A Mo(Nb) center (site 3 of 6) in Nb14WPt (space group Cmmm) (1/28 substitution) was studied in HSE03, where its density of states within about 0.4 eV of the Fermi level equals 0.856 states/eV per atom.
ZrTi2SnSe8 (space group C2/m) was studied in r2SCAN+D3(BJ), where its volume equals 24 Å³/atom.